rev-vdW-DF2 gives the surface reaction CH3CH(CH3)OH_ads → CH3CH(CH3)O_ads + H_ads on Ir(111) with 7.8 × 10¹⁴ cm⁻² of preadsorbed Cl (1.03 nm² cell) (remark: this method missed its lab check on clean surfaces' barriers; the barrier may be too high, as the path starts above the reactants' lowest state; the search may have missed a lower arrangement of the layer) an energy of the transition state relative to the gas-phase reactant of 0.80 eV and an energy of the transition state less that on the clean surface, both relative to the gas of 0.95 eV.
r²SCAN+rVV10//rev-vdW-DF2 predicts that the reaction MoCp(CO)2(NO)* → Mo(cyclo[CCHCHCHCH])(CO)2(NO)* + H* on Mo(110) precovered with 11.4 O per nm² (1.75 nm² cell) (remark: the same calculation in rev-vdW-DF2 missed its lab check on clean surfaces' barriers; the layer has a lower arrangement that the search missed; the layer rearranges into a higher form than its reference, and a lower one may exist) has an energy of the transition state relative to the gas-phase reactant of -2.11 eV and an energy of the transition state less that on the clean surface, both relative to the gas of 2.60 eV.
rev-vdW-DF2 gives the reaction Ru(EtCp)2* → Ru(EtCp)* + (EtCp)* on Ru(10-15) precovered with 5.9 O per nm² (1.69 nm² cell) (remark: this method missed its lab check on clean surfaces' barriers; the layer rearranges into a higher form than its reference, and a lower one may exist; the search may have missed a lower arrangement of the layer) an energy of the transition state relative to the gas-phase reactant of -1.58 eV and an energy of the transition state less that on the clean surface, both relative to the gas of 1.44 eV.
optB88-vdW//rev-vdW-DF2 predicts that the conversion of adsorbed N2H4 to adsorbed NH2NH plus adsorbed hydrogen on Rh(211) covered beforehand by 1.7 hfac per nm² (1.78 nm² cell, hfac: hexafluoroacetylacetonate) (remark: the same calculation in rev-vdW-DF2 missed its lab check on clean surfaces' barriers; the layer has a lower arrangement that the search missed; the barrier may be too high, as the path starts above the reactants' lowest state; the layer rearranges into a higher form than its reference, and a lower one may exist; the search may have missed a lower arrangement of the layer; any barrier to entering the layer is left out) has an energy of the transition state relative to the gas-phase reactant of -1.00 eV.